First-principles data

compound	space group	case	theory	remark	result
AuO2	P42/mnm	-	GGA-PBE	doubtful: it includes the strain energy of another functional's geometry	relative energy E_rel (reference: Fd3̄m structure) -143.0 meV atom⁻¹
ordered In₀.₅Ga₀.₅S₀.₅Te₀.₅	Pm, #6	+1.6% isotropic strain within the (001) plane	GGA-PBE	-	longest Ga–X distance (X = first-shell neighbor) 2.706 Å; relative change in the (001) interplanar spacing -1.391 %